Computed values

Ga5Pd2Sc5 (Immm) by PBEsol → shear elastic modulus 47 GPa, elastic modulus 121 GPa